Q: What does r2SCAN give for K2Pd3Se4 (Fmmm)?
A: The enthalpy of formation is -0.81 eV atom⁻¹.

Q: What does optB88-vdW give for Y2GaTe (R-3m)?
A: The enthalpy of formation is -1.04 eV atom⁻¹.

Q: What does r2SCAN give for YNbSi (P4/nmm)?
A: The enthalpy of formation is -0.70 eV atom⁻¹.

Q: What does PBEsol give for KAuSe2O8 (P-1)?
A: The enthalpy of formation is -0.76 eV atom⁻¹.

Task: estimate the HSE06 result for LiMgH3 (R3c, #161).
Answer: enthalpy of formation -0.30 eV atom⁻¹

Task: estimate the r2SCAN result for Hg3ZnSe3Te (R3m, #160).
Answer: enthalpy of formation -0.36 eV atom⁻¹

Q: What does LDA give for Hf2Mo2SSe5Te2 (Pm) (remark: doubtful: it includes the strain energy of another functional's geometry)?
A: The enthalpy of formation is -0.78 eV atom⁻¹.

Task: estimate the r²SCAN+D3(BJ)-ATM result for Rb2Ag2TiSe4 (C222, #21).
Answer: enthalpy of formation -1.08 eV atom⁻¹

Q: What does PBEsol give for Mg3Hf2ZrPd6 (Immm, #71)?
A: The enthalpy of formation is -0.70 eV atom⁻¹.

Q: What does r²SCAN+rVV10 give for CoGaGe (F-43m, #216)?
A: The enthalpy of formation is -0.09 eV atom⁻¹.

Q: What does PET-OMAD-S+D3(BJ) (machine-learned potential) give for Cu2GaAlS4 (I-4, #82)?
A: The enthalpy of formation is -0.78 eV atom⁻¹.

Task: estimate the PET-OMat-S (machine-learned potential) result for AgNiP (F-43m, #216).
Answer: enthalpy of formation 0.07 eV atom⁻¹

Task: estimate the PBEsol result for TaNbW2C2 (Pm, #6).
Answer: enthalpy of formation -0.37 eV atom⁻¹

Q: What does optB86b-vdW give for TiVNi2Si4 (P4/mmm) (remark: doubtful: it includes the strain energy of another functional's geometry)?
A: The enthalpy of formation is -0.42 eV atom⁻¹.

Task: estimate the PET-MAD-S 1.6 (machine-learned potential) result for BaCdMgTe3 (Cmcm, #63).
Answer: enthalpy of formation -1.18 eV atom⁻¹

Task: estimate the PBEsol result for NbOI2 (C2) (remark: doubtful: it includes the strain energy of another functional's geometry).
Answer: enthalpy of formation -1.48 eV atom⁻¹

Q: What does WC give for BaZnSi2N4 (I-4, #82) (remark: doubtful: it includes the strain energy of another functional's geometry)?
A: The enthalpy of formation is -0.74 eV atom⁻¹.

Q: What does PET-MAD-S 1.6 (machine-learned potential) give for Ti4Si2CN (P-3m1, #164)?
A: The enthalpy of formation is -1.11 eV atom⁻¹.

Task: estimate the PET-OMAD-S (machine-learned potential) result for ordered InP0.8As0.2 (Imm2, #44).
Answer: enthalpy of formation -0.20 eV atom⁻¹

Task: estimate the r2SCAN result for TiPdIn (P6_3/mmc, #194).
Answer: enthalpy of formation -0.50 eV atom⁻¹

Task: estimate the r2SCAN result for CaLaPd (I4mm, #107).
Answer: enthalpy of formation -0.49 eV atom⁻¹

Task: estimate the r2SCAN result for AgSbSe (C2/m).
Answer: enthalpy of formation -0.08 eV atom⁻¹

Task: estimate the LDA result for CsBe4As3 (P4/mmm, #123) (remark: doubtful: it includes the strain energy of another functional's geometry).
Answer: enthalpy of formation -0.26 eV atom⁻¹

Q: What does BEEF-vdW give for Ta2ZnAl (Amm2, #38)?
A: The enthalpy of formation is -0.11 eV atom⁻¹.

Task: estimate the r²SCAN+D3(BJ) result for AsSeBr (R3m, #160).
Answer: enthalpy of formation -0.37 eV atom⁻¹

Task: estimate the r²SCAN+D3(BJ)-ATM result for Ti4InC2As (P-6m2, #187).
Answer: enthalpy of formation -0.95 eV atom⁻¹

Q: What does vdW-DF2 give for PbNb2O6 (C2/m, #12)?
A: The enthalpy of formation is -2.79 eV atom⁻¹.

Q: What does r²SCAN+SOC give for KPt2P2 (I4/mmm, #139)?
A: The enthalpy of formation is -0.52 eV atom⁻¹.

Task: estimate the MACE-MPA-0 (machine-learned potential) result for Sr8RuRh3 (Pm-3m, #221).
Answer: enthalpy of formation 0.00 eV atom⁻¹

Task: estimate the optB86b-vdW result for Ta2TiSi3C6 (P3m1, #156).
Answer: enthalpy of formation -0.04 eV atom⁻¹

Task: estimate the vdW-DF-C09 result for SnGe2 (I41/amd) (remark: doubtful: it includes the strain energy of another functional's geometry).
Answer: enthalpy of formation 0.04 eV atom⁻¹

Task: estimate the r2SCAN result for Ta3RhPt2 (P4/mmm, #123).
Answer: enthalpy of formation -0.62 eV atom⁻¹